DFT results

PBEsol (partly with r2SCAN force constants) + T-matrix and Boltzmann transport gives C-site N in zinc-blende silicon carbide (charge state +1, free-carrier scattering neglected, defect concentration 1 × 10²⁰ cm⁻³) (remark: the same calculation in r2SCAN missed its lab check on dopants that give free carriers; the defect's scattering is probably a little low; the change in the bonds probably reaches beyond the atoms calculated) a lattice thermal conductivity at 300 K with a boundary scattering length of 20 nm of 36.7 W m⁻¹ K⁻¹, a lattice thermal conductivity at 300 K with a boundary scattering length of 100 nm of 109 W m⁻¹ K⁻¹ and a lattice thermal conductivity at 300 K with a boundary scattering length of 1000 nm of 265 W m⁻¹ K⁻¹.

PBEsol on HSE06 geometries gives Al on Si's site in HfSiO4 in I41/amd (charge 0, spin 1/2, about Cs symmetry, nucleus: Al with 4 O at 1.70 to 1.82 Å, part of the defect, 1.82 Å from the atom with the most spin) (remark: a lower, rearranged state exists) an integrated spin magnetization in the atom's Voronoi volume of -0.006 electrons.

HSE06 on r2SCAN geometries predicts that an O atom (neighbours Zn at 1.97 Å (which has 5 O), In at 2.10 Å (5 O), In at 2.18 Å (5 O), In at 2.27 Å (5 O); 2.55 Å from the defect) at an O vacancy holding one H (charge +1; as H on metal; the missing O was bonded to 4 In; nearest metals In at 2.1 Å, In at 2.3 Å, In at 2.3 Å, In at 2.5 Å and Ga at 3.5 Å) in amorphous InGaZnO_x (In/Ga/Zn molar ratio 3/1/2) (remark: such values missed their lab check; a learned potential made the glass; the sign means little, as η is near 1) has a C_Q (e²qQ/h) of ¹⁷O of 3.32 MHz and an asymmetry parameter of the nuclear quadrupole interaction of 0.91.

r²SCAN predicts that a Ga atom (neighbours O at 1.77, 1.80 and 1.81 Å; nearest metal Ga at 2.83 Å; 2.32 Å from the defect) at an O vacancy (charge +2; the missing O was bonded to 2 Ga and 1 Zn; nearest metals Ga at 2.3 Å, Zn at 2.7 Å, Ga at 3.2 Å, Ga at 3.4 Å and Zn at 3.5 Å) in amorphous In-Ga-Zn oxide (In:Ga:Zn = 1:3:2) (remark: not checked against measurements; a learned potential made the glass; without the cell's charged background, about 0.2 eV higher per unit of positive charge; with the core hole its sign may differ) has an initial-state contribution to the Ga 1s binding energy shift from the average over Ga atoms in the defect-free film of 0.86 eV and a Ga 1s binding energy shift in the initial-state approximation, relative to the same atom without the defect of 1.17 eV.

r²SCAN predicts that InP (indium phosphide) in F-43m (stretched along [111], otherwise unconstrained) has a d(In–P) of the most stretched bond at tensile strain ε = 0% of 2.558 Å, a d(In–P) of the most stretched bond at tensile strain ε = 1% of 2.570 Å, a d(In–P) of the most stretched bond at tensile strain ε = 2.5% of 2.590 Å, a d(In–P) of the most stretched bond at tensile strain ε = 5% of 2.627 Å, a d(In–P) of the most stretched bond at tensile strain ε = 7.5% of 2.675 Å and a d(In–P) of the most stretched bond at tensile strain ε = 10% of 2.730 Å.

HSE06 gives Zr-site Al in the TiN(111)/o-phase Hf0.5Zr0.5O2/TiN(111) capacitor enriched in O by 5.6 atoms/nm² (host: orthorhombic Hf0.5Zr0.5O2, site coordination: 7 O, separation from the outer electrode plane at interface 1: 5.4 Å, density: 6.3×10¹³ cm⁻²) (remark: one site in one model; run without spin) a formal charge state of the defect at the electrode's E_F of -1 e, a Bader charge transfer from defect to electrode, in electrons gained by the electrode of -0.42, a d(Al–O), shortest bond of the Al atom of 1.84 Å and an aluminum Bader charge of 2.58 e.

scalar-relativistic CCSD(T) gives an isolated pair of neutral Se and Xe atoms (lowest electronic state found, relative to the separate atoms) (remark: not checked against measurements) an interaction energy at a separation of 2.4 Å of 1.025 eV, an interaction energy at a separation of 2.6 Å of 0.800 eV, an interaction energy at a separation of 2.8 Å of 0.614 eV, an interaction energy at a separation of 3 Å of 0.302 eV, an interaction energy at a separation of 3.25 Å of 0.110 eV and an interaction energy at a separation of 3.5 Å of 0.026 eV.

HSE06 on r2SCAN+rVV10 geometries predicts that layered hexagonal (held flat) AlN with B on 16.7% of the cation sites (clamped to the wurtzite phase's (0001) plane at -3% biaxial strain, one quasi-random Al40B8N48 cell) (remark: not checked against measurements) has a ΔE relative to the wurtzite film of 464.0 meV per formula unit.